With r2SCAN-D4//PBE0-D3(BJ), we obtain for the gas-phase reaction SiH3(NEtMe) → SiH3 + NEtMe (remark: not checked against measurements) a bond strength as the dissociation enthalpy at T = 298 K of 335.3 kJ mol⁻¹.
With LAK on r2SCAN geometries, we obtain for an O atom (bonded to 1 In, 2 Ga and 1 Zn; 2.97 Å from the defect) at interstitial H (charge -1; as a hydroxyl; nearest metals Zn at 2.4 Å, In at 2.7 Å, In at 2.8 Å, Ga at 2.9 Å and In at 3.1 Å) in amorphous In-Ga-Zn oxide (In:Ga:Zn = 2:2:1) (remark: such values missed their lab check; a learned potential made the glass; metals trap two of the electrons, and in HSE06 such forms are almost never as stable as charge +1) an electric quadrupole coupling constant C_Q of the O-17 nucleus of -2.46 MHz.
With RPBE on rescaled r2SCAN geometries, we obtain for a free-standing 1.18 nm thick (001) film of NbAs [I41md] (8 atomic layers, unlike faces with the top one Nb-terminated, with 8.3 H atoms/nm² adsorbed in an ordered layer on the top face, 300 K, current along the less conductive in-plane <100> axis) (remark: not checked against measurements; functionals differ widely on its moments) a ballistic-limit G/W (chemical potential shift Δμ = -0.2 eV) of 5.28 G₀/nm, a ballistic-limit G/W (chemical potential shift Δμ = -0.1 eV) of 4.63 G₀/nm, a ballistic-limit G/W (chemical potential shift Δμ = +0.1 eV) of 3.38 G₀/nm and a ballistic-limit G/W (chemical potential shift Δμ = +0.2 eV) of 1.81 G₀/nm.
Calculations on an interstitial N solute at the (131) twin grain boundary in C54-type TiSi2 (1.37 solutes/nm², a < b < c setting) with r2SCAN (remark: not checked against measurements) yield a lowest segregation energy relative to the same kind of site in bulk TiSi2 (negative if bound) of -1.00 eV.
Calculations on copper at the coincidence-lattice interface of ruthenium (0001) with the nitrogen-terminated (111) face of TiN (areal solute density 1/1.01 nm⁻², commensurate 16:13 surface cells, θ = 13.9°, ε(TiN) = 0.3%, 0.3%) with PBEsol (remark: the same calculation in r2SCAN missed its lab check; an idealized interface, with no sites tried inside the TiN) yield a ΔW_sep per solute atom (Rice-Wang), solute on the Ru fracture surface, negative for embrittlement of -0.12 eV.
Calculations on Hf0.5Zr0.5O2:La (Pca2₁, 6.25% cation-site substitution, 1.56% of O sites vacant for charge balance) ((001) film, -2% biaxial strain, Hf15Zr15La2O63 SQS cell, single domain, axis 1 = long axis, axis 3 ∥ P (fluorite reference)) with r2SCAN+rVV10 (remark: not checked against measurements) yield an elastic stiffness C11 of 402 GPa, an elastic stiffness C22 of 339 GPa, an elastic stiffness C33 of 381 GPa, an elastic stiffness C23 of 161 GPa, an elastic stiffness C13 of 151 GPa and an elastic stiffness C12 of 161 GPa.
With HSE06 ΔSCF on r2SCAN+rVV10 geometries, we obtain for a Cl atom (bonded to Ta; Cl-Ta 2.32 Å; one of 4 alike) of intact adsorbed TaCl5 on H-terminated Si(100)-(2×1) (one H per dimer atom) (surface coverage 0.85 nm⁻²) (remark: not checked against measurements) a Cl 2p3/2 binding energy shift vs. Ta-bonded Cl in gaseous TaCl5 (Cl–Ta bond length 2.27 Å) of -2.43 eV.
Calculations on CH3N(CH2)CH2CH(CH3)O adsorbed on Ni-terminated δ-Ni2Si(100) (axes b < a < c) with rev-vdW-DF2 yield a net Bader charge of the adsorbate of -0.70 e, an adsorption-induced work function change at a coverage of one adsorbate per 1.05 nm² of -1.31 eV and a largest harmonic frequency of the adsorbed species of 3108 cm⁻¹.
Calculations on the gas-phase dissociative ionization e⁻ + TaHF2 → TaF2⁺ + H + 2 e⁻ with B2GP-PLYP-D3(BJ)//ωB97X-D3(BJ) (remark: not checked against measurements; a ground state's spin is unsure) yield a reaction threshold energy from thermochemistry at 0 K of 11.14 eV.
Calculations on [VO2Cl2]⁻ in aqueous solution (tetrahedral geometry, singlet state) with ωB97M-V/SMD//B3LYP-D4 with no outer waters yield a V–Cl Wiberg bond index of 0.71, a lowest V–oxo Wiberg bond index of 1.82 and a largest Wiberg bond order between V and an oxo ligand of 1.83.
Calculations on a surface O atom (bonded to 2 Si; 1.1 Å below the surface's top heavy atom; one of 5 alike) of α-quartz SiO2(10-10) with 7.6 vicinal silanols per nm² with r2SCAN on r2SCAN+rVV10 geometries yield a ground-state QTAIM charge of O of -1.62 e and a Bader charge of O with the core hole (hole charge included) of -0.90 e.
Calculations on the silylation channel of the gas-phase CoCl2 + SiH4 reaction leading to Co(SiH3)Cl + HCl with ωB97X-D3(BJ) yield a length of the reacting Co–Cl bond in the first reactant of 2.09 Å, a BO_Mayer(Co–Cl) of the reacting bond in reactant 1 of 1.13, a Co partial charge in the first reactant (Hirshfeld scheme) of 0.44 e, a r(H-Si) for the reacting bond of reactant 2 of 1.48 Å and a BO_Mayer(H–Si) of the reacting bond in reactant 2 of 0.96.